Simulation summary

[HISS] tetragonal manganese aluminum silicide (Mn2AlSi) (space group No. 139), (1 0 0) surface, 5.6-Å-thick slab: work function Φ = 4.2 eV
[r2SCAN] epsilon-TaN(10-10) surface (space group No. 189), 12.0-Å-thick slab: work function Φ = 4.6 eV; vs measured: TaN (phase not stated): work function 4.3 eV (film, approximate, gate metal)
[BEEF-vdW] V3Mo4 (space group I4/mmm), (100) surface, 4.6 Å film: work function Φ = 4.1 eV
[HISS] orthorhombic tungsten mercury thallium fluoride (WHg2TlF6) (space group No. 71), (0 0 1) surface, 9.7-Å-thick slab: work function Φ = 4.5 eV